Compound	Space group	System	Method	Remark	E_bind (> 0 attractive, < 0 repulsive) [eV]
Cu	Fm-3m	substitutional Al-Ti pair (both on Cu sites), 108-site supercell, 4.41 Å apart, on lattice sites 4.37 Å apart, sharing 2 host neighbours	PBEsol on rescaled r2SCAN geometries	the same calculation in r2SCAN missed its lab check on indium's pairs in Cu and Ag	0.003